First-principles data

[DFT-r2SCAN] CsNa2TlF6 [R3]: theoretical band gap = 4.03 eV
[r²SCAN+rVV10] Rb₂PaI₅Br [I4mm, no. 107]: nearest neighbours (Pa–Br) = 2.77 Å, nearest neighbours (Pa–I) = 3.00 Å, nearest neighbours (Rb–I) = 4.07 Å
[DFT-r2SCAN] Y₂Ru₃PtSi₄ [P4̄m2, no. 115]: mean interband ε2 from 800 to 2500 nm = 27
[DFT-r2SCAN] Sc₅Pt₂Ga₅ [C2/m, no. 12]: mean Bader basin volume (Sc) = 11.9 Å³, mean Bader basin volume (Pt) = 26.1 Å³, mean Bader basin volume (Ga) = 21.8 Å³